Within transition-state theory on optB88-vdW//r2SCAN+rVV10, the reaction Ru(EtCp)(NC4H4) → Ru(EtCp)* + NC4H4* (Ru(EtCp)(NC4H4) = (ethylcyclopentadienyl)(pyrrolyl)ruthenium) at a full inhibitor layer of acetylacetone (enol) (bound by Hacac → C5H7O2* + ½ H2; 2.5 per nm²), less one molecule per cell, on Ru (0001), bare (10 Pa gas pressure, 1.57 nm² cell) (remark: not checked against measurements; the inhibitors move aside, over an unknown barrier; the product can fall back, so it assumes a further step that takes 1 s; with estimated vibrations) is found to have a log10 of the net rate per site in s⁻¹, ignoring competing reactions (150 °C) of 3.8, a log10 of the net rate per site in s⁻¹, ignoring competing reactions (250 °C) of 2.7 and a log10 of the net rate per site in s⁻¹, ignoring competing reactions (350 °C) of 0.2.